Computed values

| crystal | space group | system | functional | remark | formation energy from the elements [eV/atom] | measured |
|---|---|---|---|---|---|---|
| MoO5P | P4/n | - | DFT (PBEsol) | - | -2.12 | - |
| AsCd2Cl | P3m1 | - | PET-MAD-S 1.6 (machine-learned potential) | - | -0.52 | - |
| ReS4W | Cm | - | PBE+D3(BJ) | - | -0.66 | - |
| chalcopyrite GaInP2 | - | - | DFT (PBEsol) | - | -0.30 | - |
| Mg2TiSnO6 | R3 | - | DFT (PBEsol) | - | -2.61 | - |
| gallium(II) sulfide | R-3m | - | PBE+D4 | doubtful: it includes the strain energy of another functional's geometry | -0.73 | GaS (P63/mmc): formation enthalpy = -209.2 kJ/mol (298 K) |
| Pd2Pt2SiGe3 | Pm | - | MACE-MPA-0 (machine-learned potential) | - | -0.50 | - |
| GeSiW | Cmmm | - | revPBE | doubtful: it includes the strain energy of another functional's geometry | -0.06 | - |
| ScSi2V | Pmn2_1 | - | WC | doubtful: it includes the strain energy of another functional's geometry | -0.66 | - |
| Se3TeZr2 | Cm | - | PBE+D3(BJ) | - | -1.22 | - |
| zinc-blende tantalum carbide | - | - | DFT (PBEsol) | - | -0.06 | TaC (cubic face-centered, Fm-3m): formation enthalpy = -34 kcal/mol |
| HfTiS2Se2 | P2/m | - | PBE+D3(BJ) | - | -1.38 | - |
| Sn3Si5 | P-43m | - | r2SCAN meta-GGA | - | 0.15 | - |
| zirconium ditelluride | P-3m1 | two-dimensional crystal, 1-layer slab | DFT-LDA | doubtful: it includes the strain energy of another functional's geometry | -0.80 | - |
| GeHfO8SiSn | P2 | - | RPBE | doubtful: it includes the strain energy of another functional's geometry | -1.97 | - |
| Sn2GeSi | P-4m2 | - | LAK | - | 0.12 | - |
| Na2TaNbO6 | R-3 | - | PW91 | doubtful: it includes the strain energy of another functional's geometry | -2.61 | - |
| In2Ga2Se3Te | Pm | - | PBE+D3(BJ) | - | -0.44 | - |
| In2SSe | P-3m1 | two-dimensional crystal, 1-layer slab | r²SCAN+D4 | - | -0.66 | - |
| CsErS4 | P4/nbm | - | DFT (PBEsol) | not the ground state | -1.26 | - |
| 1T-PtSSe | - | two-dimensional crystal, 1-layer slab | PET-OMat-S (machine-learned potential) | doubtful: it includes the strain energy of another functional's geometry | -0.37 | - |
| K2O8RbTa | I-4 | - | DFT (PBEsol) | - | -1.52 | - |
| BiNbS2Se2 | Pm | two-dimensional crystal, 1-layer slab | PBE+D3(BJ) | - | -0.51 | - |
| As2K2Ni | Cmcm | - | DFT (PBEsol) | - | -0.40 | - |
| titanium(III) oxychloride | Pmmn | two-dimensional crystal, 1-layer slab | MACE-MPA-0 (machine-learned potential) | doubtful: it includes the strain energy of another functional's geometry | -2.47 | - |
| Mg2Zn4S3Te3 | Cm | - | PET-OMAD-S (machine-learned potential) | - | -0.71 | - |
| MgSn3O4 | I4mm | - | DFT-LDA | doubtful: it includes the strain energy of another functional's geometry | -1.78 | - |
| MoSTe | P3m1 | - | PBE+D3(BJ) | - | -0.60 | - |
| NbO9Se3Ta5 | P31m | - | PBE+D3(BJ) | - | -1.81 | - |
| CdNa2Se4Sn | C2/m | - | PET-OMat-S (machine-learned potential) | - | -0.71 | - |
| CInNbTi | P-6m2 | - | PET-OMat-S (machine-learned potential) | - | -0.59 | - |
| Bi2IBr | C2/m | - | r2SCAN meta-GGA | doubtful: it includes the strain energy of another functional's geometry | -0.54 | - |